compound, symmetry, system, theory, result
V2P5, Pnma, -, DFT-HSE06, calculated energy band gap 0.00 eV
Ga6 Nd1, P4/nbm, -, DFT-r2SCAN, average interband ε₂ between 800 and 2500 nm 39
Sr3Fe2RuO9, P4/mmm, -, r²SCAN+U, net magnetization 0.00 μ_B/atom
Ir1 Pt1 Sn4 Sr2, Amm2, Ir-193 Moessbauer spectrometry, DFT-r2SCAN, isomer shift at Ir nuclei with respect to a metallic Ir absorber -0.38 mm/s
F2 Fe1 I2, Cmmm, -, r²SCAN+U+rVV10, DOS at the Fermi level (SOC included) 0.12 per eV per atom
Ni1 O7 P2, R-3, -, r²SCAN+U, effective hole mass parallel to the ab plane 3.8 m_0; effective mass of holes in the c direction 4.3 m_0
Ge3 La8 S1 Te4, R-3m, -, r²SCAN+rVV10, 3p orbital population per S atom (occupied states) 4.6; occupied S 3p band center relative to the Fermi level -4.32 eV
In1 Pd5 Sc2, Pbam, -, DFT-r2SCAN, Re εr at 633 nm wavelength 7.8; Im(ε) at 633 nm 28